DFT results

crystal & space group & theory & bulk modulus K [GPa] & measured \\
\hline
monoclinic AsCdPSi & Cc & r2SCAN meta-GGA & 75 & - \\
monoclinic BaO4Ru & P21/c & r2SCAN meta-GGA & 49 & - \\
cubic Mo7Ti & Im-3m & r2SCAN meta-GGA & 254 & - \\
rhombohedral As6Mn2NiO24V3 & R3 & r²SCAN+U & 104 & - \\
monoclinic Ge4Se6Si & Cc & r²SCAN+rVV10 & 19 & - \\
tetragonal BeMo2 & I4/mcm & r2SCAN meta-GGA & 241 & - \\
K4ZnBi2 & R-3m & r²SCAN+rVV10 & 13 & - \\
15R-zinc sulphide & - & r2SCAN meta-GGA & 78 & ZnS (cubic ZnS type, F-43m): bulk modulus = 76 GPa (mean cation polyhedral modulus, equals crystal's by symmetry) \\